Within LAK on r2SCAN geometries, an O atom (bonded to 1 In and 2 Ga at 1.92 to 2.14 Å) in amorphous InGaZnO4 (cooled at 270 K/ps) (defect-free, quenched sample 2) (remark: such values missed their lab check; a learned potential made the glass; the sign means little, as η is near 1) is found to have a ¹⁷O NMR quadrupolar coupling parameter C_Q of -3.26 MHz.
Within r²SCAN, an O atom (bonded to 2 In and 1 Ga; 2.60 Å from the defect) at interstitial H (charge -1; as H on metal; nearest metals Zn at 1.7 Å, Ga at 1.8 Å, In at 2.6 Å, Ga at 3.2 Å and Zn at 3.2 Å) in amorphous indium gallium zinc oxide with an atomic ratio of In:Ga:Zn = 3:1:2 (remark: such values missed their lab check; a learned potential made the glass; usually not the lowest form at this charge) is found to have a ¹⁷O NMR quadrupolar coupling parameter C_Q of 5.70 MHz and an asymmetry ηQ of the quadrupole coupling tensor of 0.34.
An O atom (bonded to 3 In; 3.33 Å from the defect) at an O vacancy holding one H (charge +1; as H on metal; the missing O was bonded to 3 In and 1 Ga; nearest metals Ga at 1.7 Å, In at 2.2 Å, In at 2.5 Å, Ga at 3.3 Å and In at 3.4 Å) in amorphous In-Ga oxide (In:Ga = 3:1) was studied in HSE06 on r2SCAN geometries (remark: such values missed their lab check; a learned potential made the glass), where its ¹⁷O NMR quadrupolar coupling parameter C_Q equals 4.36 MHz.